Calculated properties

vdW-DF-cx gives ruthenium-site vanadium (site 1 of 2) in rhombohedral PbSnRu₂O₆ in R3 (1 in every 6 substituted) an electronic density of states near the Fermi level (within about 0.4 eV) of 0.546 states/eV per atom, a spin polarization around the Fermi energy of -25.78 %, a total spin magnetic moment of the cell of 3.901 μ_B and a maximum atom-resolved spin moment of 0.747 μ_B.
SCAN+rVV10 gives Zr_Hf (site 1 of 3) in monoclinic Hf₅C₄N in C2/m (1 in every 15 substituted) an electronic density of states near the Fermi level (within about 0.4 eV) of 0.143 states/eV per atom.
r2SCAN+D3(BJ)-ATM gives triclinic TaW₃S₅Se₃ in P1 an electronic density of states near the Fermi level (within about 0.4 eV) of 0.245 states/eV per atom.
mBEEF predicts that a neutral Cu vacancy (6-fold site) in YCu4Ga in Cmmm (36-atom cell) has an electronic density of states near the Fermi level (within about 0.4 eV) of 0.477 states/eV per atom.
r²SCAN predicts that Zn_Ga in cubic In₃GaBi₄ in P4̄3m (1 in every 4 substituted) has an electronic density of states near the Fermi level (within about 0.4 eV) of 0.410 states/eV per atom.
r²SCAN gives W_V (8-fold site) in rhombohedral V₃Mn₄Si in R3̄m (1 in every 12 substituted) (remark: doubtful) an electronic density of states near the Fermi level (within about 0.4 eV) of 0.398 states/eV per atom, a spin polarization around the Fermi energy of -71.12 %, a total spin magnetic moment of the cell of 3.443 μ_B and a maximum atom-resolved spin moment of 1.302 μ_B.
HISS gives Zn_Al (next to 6 Al, 2 Cu and 4 W) in orthorhombic W₂RuCuAl₄ in Pmm2 (1 in every 16 substituted) (remark: doubtful: the cells may differ in a second way, such as a distortion that only some of them made, so their differences needn't come from the stated change) an electronic density of states near the Fermi level (within about 0.4 eV) of 0.305 states/eV per atom.
PBEsol gives Cd_Pd (site 3 of 3) in monoclinic FePd₃ in C2/m (1 in every 24 substituted) (remark: doubtful: it relaxed to a cell whose proportions differ from the given one's by over 8%) an electronic density of states near the Fermi level (within about 0.4 eV) of 0.865 states/eV per atom, a spin polarization around the Fermi energy of -44.62 %, a total spin magnetic moment of the cell of 32.73 μ_B and a maximum atom-resolved spin moment of 3.306 μ_B.
PBEsol gives Li_Cu (site 1 of 3) in trigonal Co₇Cu₃ in P3m1 (doped with 8.33% lithium) an electronic density of states near the Fermi level (within about 0.4 eV) of 0.834 states/eV per atom, a spin polarization around the Fermi energy of -46.00 %, a total spin magnetic moment of the cell of 43.49 μ_B and a maximum atom-resolved spin moment of 1.665 μ_B.
AM05 predicts that Re substituting for Mn (10-fold site) in MnRhBi3 in C2/m (1 in 6) has an electronic density of states near the Fermi level (within about 0.4 eV) of 0.623 states/eV per atom, a spin polarization around the Fermi energy of -15.42 %, a total spin magnetic moment of the cell of 18.08 μ_B and a maximum atom-resolved spin moment of 3.938 μ_B.
HSE03+SOC predicts that neutral Va_Br (site 1 of 2) in monoclinic WTlOBr₄ in C2/m (calculated in a cell of 28 atoms) has an electronic density of states near the Fermi level (within about 0.4 eV) of 0.412 states/eV per atom.
r2SCAN-L gives rhombohedral Sc₂BiS in R3̄m an electronic density of states near the Fermi level (within about 0.4 eV) of 0.524 states/eV per atom.
HSE06 predicts that neutral Va_Zr (site 1 of 2) in tetragonal Zr₃Ti₂N₅ in I4/mmm (calculated in a cell of 50 atoms) has an electronic density of states near the Fermi level (within about 0.4 eV) of 0.266 states/eV per atom.
mBEEF predicts that Mn_Cr (site 2 of 4) in trigonal Ta₃WCr₈ in P3m1 (1 in every 24 substituted) has an electronic density of states near the Fermi level (within about 0.4 eV) of 1.070 states/eV per atom.
MS-B86bl predicts that tetragonal MnFeCo₂Ni₄ in P4̄m2 has an electronic density of states near the Fermi level (within about 0.4 eV) of 0.802 states/eV per atom, a spin polarization around the Fermi energy of -28.33 % and a maximum atom-resolved spin moment of 3.420 μ_B.
PBEsol gives In_Al in tetragonal NiCu₂Al in P4/mmm (1 in every 8 substituted) an electronic density of states near the Fermi level (within about 0.4 eV) of 0.423 states/eV per atom.
PBEsol predicts that a neutral Y-on-Pd antisite in YPd2Al in P63/mmc (32-atom cell) has an electronic density of states near the Fermi level (within about 0.4 eV) of 0.557 states/eV per atom.
r²SCAN gives Ga_Cr in rock-salt chromium nitride (1 in every 16 substituted) (remark: not the ground state) an electronic density of states near the Fermi level (within about 0.4 eV) of 0.387 states/eV per atom, a spin polarization around the Fermi energy of 84.30 % and a maximum atom-resolved spin moment of 2.881 μ_B.
HSE06 predicts that Sb_Ge (10-fold site) in monoclinic HfTi₃Ge₂Si₆ in C2 (1 in every 6 substituted) has an electronic density of states near the Fermi level (within about 0.4 eV) of 0.259 states/eV per atom.
HSE06 predicts that Si_Ge (site 3 of 3) in orthorhombic ZrCo₆Ge₆ in Immm (1 in every 12 substituted) has an electronic density of states near the Fermi level (within about 0.4 eV) of 0.335 states/eV per atom.
HSE06 gives a neutral Ag vacancy in LaPd4Ag2 in I4/mmm (28-atom cell) an electronic density of states near the Fermi level (within about 0.4 eV) of 0.303 states/eV per atom.
PBEsol predicts that MgCoAs in Pnma has an electronic density of states near the Fermi level (within about 0.4 eV) of 0.601 states/eV per atom, a Voigt–Reuss–Hill shear modulus of 51.72 GPa, a Young's modulus (Voigt–Reuss–Hill average) of 135.9 GPa, a Poisson's ratio (Voigt–Reuss–Hill average) of 0.314, a longitudinal sound velocity v_l (polycrystalline) of 5.586 km/s and a polycrystalline shear wave velocity of 2.908 km/s.
r2SCAN+D3(BJ)-ATM gives a neutral Al-on-Ge antisite in Y3Al4Ge2 in P31m (27-atom cell) (remark: doubtful: the average over energy may be far from the value at the Fermi level itself, and can even change the other way) an electronic density of states near the Fermi level (within about 0.4 eV) of 0.396 states/eV per atom.
HSE06 gives neutral Va_Ag in tetragonal NbAgIn₂ in P4/mmm (calculated in a cell of 32 atoms) an electronic density of states near the Fermi level (within about 0.4 eV) of 0.255 states/eV per atom.